[optB88-vdW//rev-vdW-DF2] SiHI2 adsorbed on Ni/Si-terminated NiSi(111) precovered with 0.6 iPr-dad per nm², 1.54 nm² cell, iPr-dad: 1,4-diisopropyl-1,4-diazabutadiene (remark: the same calculation in rev-vdW-DF2 missed its lab check on clean surfaces): formation energy (against HI(g), SiH4(g) and H2(g)) = -2.91 eV
[HSE06 (relaxed in HSE06)] interstitial F in amorphous Ga-Zn oxide (Ga:Zn = 1:1), at a site where it rests at charge -1 as a fluoride ion, with F bonded to Zn at 2.07 Å, Zn at 2.11 Å, Zn at 2.27 Å, Fermi level at the conduction band minimum, against ½F2 (remark: a learned potential made the glass; not checked against measurements; one site in one model): formation energy (charge -1) = -3.54 eV